First-principles data

Calculations on a free-standing 2D crystal of InPN<sub>2</sub> (two monolayers in the same orientation, nitrogen above indium) with DFT-LDA yield a density of states within about 0.2 eV of the Fermi level of 0.230 states/eV per atom and a binding energy of the two layers of 0.154 J/m². With revPBE, we obtain for a sheet of WS2 (two layers, turned 180°, S over a hollow) an electron affinity of 3.7 eV. With GGA-PBEsol, we obtain for a free-standing 2D crystal of tantalum disulfide a density of states within about 0.2 eV of the Fermi level of 0.742 states/eV per atom. Calculations on a sheet of In2GaSe4 with rev-vdW-DF2 yield a density of states within about 0.2 eV of the Fermi level of 0.438 states/eV per atom. With GGA-PBE, we obtain for HfZrW<sub>2</sub>N<sub>4</sub> (#164) (2:2 superlattice) a density of 12.96 g/cm³, a mean distance to the nearest neighbour of 2.228 Å, a lattice constant a of 2.946 Å, a lattice constant c of 23.64 Å, a mean distance from Hf to its 6 nearest neighbours of 2.280 Å and a mean distance from Zr to its 6 nearest neighbours of 2.323 Å. Calculations on dihafnium nitride (#136) with PW91 yield a density of states within about 0.4 eV of the Fermi level of 0.421 states/eV per atom. With GW (G₀W₀@PBE), we obtain for NaLiNb<sub>2</sub>O<sub>6</sub> (#146) (1:1 superlattice) a theoretical band gap of 4.8 eV. With r2SCAN meta-GGA, we obtain for a free-standing 2D crystal of SnBiSbS<sub>4</sub> (remark: doubtful) an electron affinity of 5.1 eV. With GGA-PBE, we obtain for FeSeS (Pmn21) (remark: doubtful: it includes the strain energy of another functional's geometry) a formation energy of -0.4 eV per atom. With PBEsol+D3, we obtain for a free-standing 2D crystal of SnSSe (two monolayers stacked with a 180° twist, selenium above sulfur) (remark: doubtful) an ionization potential of 6.3 eV. With GGA-PBEsol, we obtain for Be<sub>8</sub>Cu<sub>2</sub>MgCd (#115) (1:1 superlattice) a theoretical band gap of 0.0 eV. With vdW-DF, we obtain for a free-standing 2D crystal of WSSe a formation energy of -0.6 eV per atom. With BLYP, we obtain for Ti<sub>2</sub>PdPtGeSi (#25) (1:1 superlattice) a theoretical band gap of 0.8 eV. With rev-vdW-DF2, we obtain for a sheet of MoSSe (two layers, parallel, S over a hollow) (remark: doubtful) an electron affinity of 3.9 eV. With DFT-LDA, we obtain for a free-standing 2D crystal of yttrium monochloride (two monolayers in the same orientation, chlorine above yttrium) a work function of 5.0 eV. Calculations on Hf3Zr3C2N2 (Pm) (1 + 1 superlattice) with r2SCAN meta-GGA yield a density of states within about 0.4 eV of the Fermi level of 0.448 states/eV per atom. Calculations on CuAgIn5Sn (P4mm) (1 + 1 superlattice) with GGA-PBEsol yield a density of states within about 0.4 eV of the Fermi level of 0.376 states/eV per atom. Calculations on a free-standing 2D crystal of InGaTe<sub>2</sub> (two monolayers stacked with a 180° twist, tellurium above indium) with PBE+D3(BJ) yield a binding energy of the two layers of 0.301 J/m². Calculations on HfGeSi (#22) with PET-OMat-S (machine-learned potential) yield a formation energy of -0.4 eV per atom. With HSE06@PBE, we obtain for a sheet of Tl2O (two layers, turned 180°, Tl over a deeper Tl) an ionization potential of 5.2 eV. Calculations on Zn<sub>4</sub>Se<sub>2</sub>TeS (#6) (1:1 superlattice) with optB88-vdW yield a mean electron effective mass of 0.10 electron masses. Calculations on TiWCo<sub>4</sub>Al<sub>2</sub> (#123) (1:1 superlattice) with rSCAN yield a net magnetic moment of 0.5 μB per atom. With GGA-PBEsol, we obtain for AgAuO (#67) (remark: doubtful) a formation energy of 0.0 eV per atom. With PET-OMat-S+D3(BJ) (machine-learned potential), we obtain for a free-standing 2D crystal of hafnium diselenide (two monolayers stacked with a 180° twist, selenium above hafnium) a binding energy of the two layers of 0.374 J/m². Calculations on HfSnCl<sub>8</sub> (#3) (1:1 superlattice) with r²SCAN+D3(BJ) yield a mean distance from Sn to its 6 nearest neighbours of 2.475 Å and a mean distance from Hf to its 6 nearest neighbours of 2.471 Å. With MACE-MPA-0 (machine-learned potential), we obtain for Li<sub>2</sub>BiSbS<sub>4</sub> (#51) (2:2 superlattice) a volume of 22 Å³ per atom. With GGA-PBEsol, we obtain for CdHgZn<sub>2</sub>S<sub>2</sub>Se<sub>2</sub> (#156) (2:2 superlattice) a volume of 24 Å³ per atom. Calculations on a free-standing 2D crystal of Y<sub>2</sub>Te<sub>2</sub>Se (two monolayers stacked with a 180° twist, tellurium above yttrium) with r²SCAN+D3(BJ)-ATM yield an electron affinity of 4.9 eV. Calculations on Ga<sub>2</sub>CO (#160) with MACE-MPA-0 (machine-learned potential) yield a formation energy of -0.5 eV per atom. With rev-vdW-DF2, we obtain for a free-standing 2D crystal of Cr<sub>2</sub>Se<sub>2</sub>Te (remark: doubtful) an electron affinity of 5.2 eV. With PET-MAD-S 1.6 (machine-learned potential), we obtain for HfZrTi<sub>2</sub>Ge<sub>4</sub> (#25) (1:1 superlattice) a formation energy of -0.5 eV per atom. Calculations on Hf3CN (R32) with MACE-MPA-0 (machine-learned potential) yield an elastic constant C44 of 88.45 GPa and a highest zone-centre vibration of the computed cell of 559.7 cm⁻¹.